MnTe2 (P-3m1), Ga substituting for Mn, 1 in 9 | HSE (remark: doubtful: it includes the strain energy of another functional's geometry) | substitution energy 1.0 eV
In3GaTeSe3 (No. 8), Br_Te center (next to 3 In), 1 out of 6 | r²SCAN+D3(BJ) | substitution energy 0.1 eV
Heusler MnCo2Si (Fm-3m), Ga substituting for Si, 1 in 8 | HSE (remark: doubtful: it includes the strain energy of another functional's geometry) | substitution energy 1.3 eV
ZrPt2Se6 (No. 164), zirconium-site vanadium, 1 out of 4 | r²SCAN+D3(BJ) | substitution energy 2.5 eV
CdZn3Se2Te2 (No. 156), Hg_Cd center, 1 out of 4 | HSE (remark: doubtful: it includes the strain energy of another functional's geometry) | substitution energy 0.7 eV
La2CrAl3 (No. 194), Mo_Cr center, 1 out of 6 | HSE (remark: doubtful: it includes the strain energy of another functional's geometry) | substitution energy 0.6 eV
Y8C3NS4 (R-3m), Cl substituting for S (site 2 of 2), 1 in 8 | GGA-PBEsol (remark: doubtful) | substitution energy 0.5 eV
LaCuHf2N4 (Cmcm), Y substituting for La, 1 in 6 | r²SCAN | substitution energy 0.0 eV
wolframite InTaO4 (P2/c), C substituting for O (next to 1 In and 2 Ta), 1 in 16 | r²SCAN | substitution energy 8.3 eV
Ir4Zn3Si (No. 139), Cu_Zn center (14-fold site), 1 out of 12 | HSE | substitution energy 1.2 eV
double perovskite NaMgLaWO6 (No. 12), Rb_Na center, 1 out of 4 | GGA-PBEsol | substitution energy 0.2 eV
TiAlN (No. 119), Zr_Ti center, 1 out of 10 | DFT-LDA (remark: doubtful: it includes the strain energy of another functional's geometry) | substitution energy 0.4 eV
La3GaO6 (No. 36), H_O center (site 1 of 4), 1 out of 24 | GGA-PBEsol | substitution energy 5.1 eV
TaAs (No. 109), Be_As center, 1 out of 18 | HSE | substitution energy 3.2 eV
A15 V3Al, As_Al center, 1 out of 8 | SevenNet-l3i5 (machine-learned potential) | substitution energy -1.5 eV
1T-HfTe2 (P-3m1), Ta substituting for Hf, 1 in 9 | SevenNet-l3i5 (machine-learned potential) (remark: doubtful: it includes the strain energy of another functional's geometry) | substitution energy 1.7 eV
AuAg7 (Fm-3m), Pt substituting for Ag (next to 12 Ag), 1 in 28 | r²SCAN+SOC | substitution energy 0.0 eV
Pb8S6SeTe (No. 10), Li_Pb center (site 3 of 4), 1 out of 16 | HSE (remark: doubtful: it includes the strain energy of another functional's geometry) | substitution energy -0.3 eV
In3GaAsSb3 (No. 160), Si_In center (next to 3 As and 1 Sb), 1 out of 12 | GGA-PBEsol | substitution energy 1.2 eV
Mg2Si2P3As (C2), Sb substituting for P (site 2 of 2), 1 in 12 | SevenNet-0+D3(BJ) (machine-learned potential) | substitution energy 1.0 eV
TiPd2Zn (No. 139), Nb_Ti center, 1 out of 8 | HSE (remark: doubtful: it includes the strain energy of another functional's geometry) | substitution energy 1.4 eV
cubic perovskite SrFeO3, Mg_Sr center, 1 out of 7 | r²SCAN | substitution energy 2.9 eV
MgLaZn (No. 157), Ga_Zn center (next to 6 La and 3 Mg), 1 out of 9 | optB88-vdW (remark: doubtful: it includes the strain energy of another functional's geometry) | substitution energy -0.7 eV
ZrSn4S2Se8 (No. 156), Te_Se center (site 5 of 8), 1 out of 24 | PET-OMat-S+D3(BJ) (machine-learned potential) | substitution energy 0.5 eV
LiBeSb (No. 36), Cd_Li center, 1 out of 8 | PET-OMat-S (machine-learned potential) | substitution energy 2.1 eV
YRuPdSi2 (No. 119), Pb_Si center, 1 out of 10 | r²SCAN+SOC (remark: doubtful: it includes the strain energy of another functional's geometry) | substitution energy 2.5 eV
WMo3Se6Te2 (Pmm2), Sb substituting for Te, 1 in 4 | PET-OMat-S+D3(BJ) (machine-learned potential) | substitution energy 0.9 eV
ZnAl2GeN4 (No. 121), Ag_Zn center, 1 out of 5 | MACE-MPA-0 (machine-learned potential) | substitution energy 2.5 eV
CsCl-type CoSi (Pm-3m), Zn substituting for Co, 1 in 16 | r²SCAN+rVV10 (remark: doubtful: it includes the strain energy of another functional's geometry) | substitution energy 3.5 eV
EuFe4Sb12 (Im-3), Cr substituting for Fe, 1 in 8 | PET-OMat-S (machine-learned potential) (remark: not the ground state) | substitution energy 0.6 eV
CdI2 (P-3m1), Te substituting for I (site 2 of 5), 1 in 30 | HSE06+D3(BJ) (remark: doubtful: it includes the strain energy of another functional's geometry) | substitution energy 2.3 eV
Co2HfSi2 (No. 139), Bi_Hf center, 1 out of 5 | OFR2 (remark: doubtful: it includes the strain energy of another functional's geometry) | substitution energy 4.5 eV